With r²SCAN on r²SCAN+rVV10 geometries, we obtain for a C atom (bonded to 3 H and Si; one of 3 alike) of intact adsorbed SiMe3(NEt2) on dried amorphous SiO2, with strained, exposed Si and 1.4 free OH per nm² (coverage 0.69 per nm²) (remark: one small patch, and a learned potential made the glass; the surface is metastable, as it has a lower form) a Bader effective charge of carbon in the ground state of -0.77 e, a QTAIM charge of C in the presence of the core hole, including the hole's charge of -1.43 e, a ΔN<sub>Bader</sub> of the adsorbate (core-hole state minus ground state, overestimates charge transfer) of 0.08 and a highest minus lowest initial-state C 1s core-level shift (CLS) among like atoms of 0.30 eV. Calculations on an O atom (bonded to 1 In and 2 Ga at 1.82 to 2.09 Å) in a-InGaZnO<sub>4</sub> cooled at a rate of 270 × 10¹² K/s (defect-free, melt-quenched sample 1) with LAK on r²SCAN geometries (remark: such values missed their lab check; a learned potential made the glass) yield a ¹⁷O NMR quadrupolar coupling parameter C_Q of 4.42 MHz. With RPBE ΔSCF on r²SCAN+rVV10 geometries, we obtain for a C atom (bonded to H and 2 C, and to Ru of the surface; C-C 1.42 to 1.46 Å, C-surface Ru 2.36 Å) of intact adsorbed thiophene on Ru(0001)-p(2×2)-O (θ = 1/4, hcp sites) (coverage = 0.99/nm2) (remark: its lab check passed, but had no case like this; partly dissociated, with a bond stretched by over 18%; a bond of the surface opens) an E<sub>B</sub>(C 1s) (E<sub>F</sub> = 0, calibrated to one experimental line) of 284.43 eV. Calculations on the etch step (*Si)2Si(OH)2 + H2O(g) → (*Si)Si(OH)3 + *SiH (H2O breaking the Si-Si back bond; once the site has reacted with 1 H2O) on H-terminated Si(100)-(2×1), one H per dimer atom (simulation cell with a 1.18 nm² cross-section parallel to the surface) with ωB97M-V//r²SCAN+rVV10 with a CCSD(T) cluster correction (remark: not checked against measurements) yield an initial-state adsorption energy E<sub>ads</sub> (negative values indicate binding) of -0.45 eV and a reaction energy relative to the separated reactants of -0.91 eV.